DFT results

r²SCAN gives HfZrC2 (P4/mmm) a calculated electronic band gap Eg with SOC included of 0.00 eV. r²SCAN+U predicts that Mg14MnVO16 (P4/mmm) has a mean on-site force constant Φii of Mg of 184 N/m, a mean on-site force constant Φii of Mn of 194 N/m, a mean on-site force constant Φii of V of 293 N/m and a mean on-site force constant Φii of O of 193 N/m.